## AsP (space group P2/m)
PBEsol+D3(BJ) results
mean density of states in a window of roughly ±0.2 eV centred on E_F: 0.173 states/eV per atom

## Hf3RhCu2, (110) film, about 9 Å thick ({110} on the underlying cubic axes)
r²SCAN results
mean density of states in a window of roughly ±0.2 eV centred on E_F: 0.866 states/eV per atom

## CaIn2Ir4Sn4 (001) surface (space group I-42m, No. 121), 14.5 Å slab
MGGAC results
mean density of states in a window of roughly ±0.2 eV centred on E_F: 0.439 states/eV per atom

## MgNi5, slab model of the (010) surface, ~11 Å thick, outermost Ni replaced by Pt
PBEsol results
mean density of states in a window of roughly ±0.2 eV centred on E_F: 1.115 states/eV per atom
spin polarisation of the electronic states near the Fermi level: -49.49 %
largest local magnetic moment (spin contribution): 0.515 μ_B

## NbRh (001) surface (space group P2/m, No. 10), 11.3 Å slab
r²SCAN results
mean density of states in a window of roughly ±0.2 eV centred on E_F: 0.716 states/eV per atom

## TaPtZn2 (110) surface (space group P4mm, No. 99), 8.0 Å slab
HSE06 results
mean density of states in a window of roughly ±0.2 eV centred on E_F: 0.405 states/eV per atom

## AgCrTe2 (space group R-3m, No. 166)
PBEsol results
mean density of states in a window of roughly ±0.2 eV centred on E_F: 0.184 states/eV per atom
average band velocity magnitude at E_F: 3.212 10⁵ m/s
spin polarisation of the electronic states near the Fermi level: 56.71 %
largest local magnetic moment (spin contribution): 3.015 μ_B

## W3Mo2Ni (space group Amm2, No. 38)
HSE06 results
mean density of states in a window of roughly ±0.2 eV centred on E_F: 0.454 states/eV per atom

## L12 TiPd3 (311) surface, 7.0 Å slab
PBEsol results
mean density of states in a window of roughly ±0.2 eV centred on E_F: 0.597 states/eV per atom

## TaCrAlC (10-10) surface (space group P63mc, No. 186), 7.7 Å slab
r²SCAN results
mean density of states in a window of roughly ±0.2 eV centred on E_F: 0.439 states/eV per atom
spin polarisation of the electronic states near the Fermi level: 5.05 %

## IrInO4 (001) surface (space group P2/c, No. 13), 10.6 Å slab
SCAN+rVV10 results
mean density of states in a window of roughly ±0.2 eV centred on E_F: 0.583 states/eV per atom

## Ba4CuZn (space group P4/mmm, No. 123)
mBEEF results
mean density of states in a window of roughly ±0.2 eV centred on E_F: 1.070 states/eV per atom

## MgPtPdAl (110) surface (space group F-43m, No. 216), 13.1 Å slab
r2SCAN+SOC results
mean density of states in a window of roughly ±0.2 eV centred on E_F: 0.405 states/eV per atom

## Ba4InO (001) surface (space group I41/a, No. 88), 4.5 Å slab
r2SCAN+rVV10 results
mean density of states in a window of roughly ±0.2 eV centred on E_F: 0.613 states/eV per atom

## Ca5Pd4Au (space group P4/mmm), (101) surface, 13.7 Å film
HISS results
mean density of states in a window of roughly ±0.2 eV centred on E_F: 0.370 states/eV per atom

## In3BiTe4 (space group I4/mmm)
HSE06 results
mean density of states in a window of roughly ±0.2 eV centred on E_F: 0.460 states/eV per atom